Computed values

monoclinic Bi2Sr2O2Se3 (C2/m, monoclinic), element: O, hole: whole / r2SCAN, with a whole hole / first inflection point of the O K-edge with a full core hole 530.2 eV / O K-edge first-peak energy with a full core hole 530.7 eV / σ_abs at the first O K-edge XAS peak (FCH) 0.998 Mb / O K-edge XAS energy at maximum intensity, E_max (FCH) 530.7 eV
LuPrO3 perovskite, element: O, hole: whole / r2SCAN, with a whole hole / first inflection point of the O K-edge with a full core hole 532.2 eV / O K-edge first-peak energy with a full core hole 532.7 eV / σ_abs at the first O K-edge XAS peak (FCH) 1.330 Mb / O K-edge XAS energy at maximum intensity, E_max (FCH) 532.7 eV